Q: What does r2SCAN+SOC give for MgAsSe3 (space group R-3, no. 148)?
A: The r2SCAN band gap with spin-orbit coupling is 1.75 eV.

Q: What does r2SCAN+rVV10 give for Cs3PdO2 (space group Pnnm, no. 58)?
A: The net magnetic moment μ is 0.0 Bohr magnetons per atom.